Ni6In2C in P4/mmm by r2SCAN meta-GGA → 3d orbital population per Ni atom (occupied states) 8.8, occupied Ni 3d band center relative to the Fermi level -2.08 eV, 5s orbital population per In atom (occupied states) 1.2, occupied In 5s band center relative to the Fermi level -6.97 eV, 5p orbital population per In atom (occupied states) 2.4, occupied In 5p band center relative to the Fermi level -4.14 eV
trigonal Ti₃TeCl₇ in P3m1 by r²SCAN+U+rVV10 → 3p orbital population per Cl atom (occupied states) 5.4, occupied Cl 3p band center relative to the valence band maximum -3.78 eV
monoclinic RbCdBr₂F in P2₁/m by r²SCAN+rVV10 → 4p orbital population per Rb atom (occupied states) 6.0, occupied Rb 4p band center relative to the valence band maximum -8.44 eV, 4d orbital population per Cd atom (occupied states) 10, occupied Cd 4d band center relative to the valence band maximum -6.75 eV, 4p orbital population per Br atom (occupied states) 5.6, occupied Br 4p band center relative to the valence band maximum -1.32 eV
monoclinic La₂VN₃ in C2/c by r2SCAN meta-GGA → 2p orbital population per N atom (occupied states) 4.0, occupied N 2p band center relative to the Fermi level -3.89 eV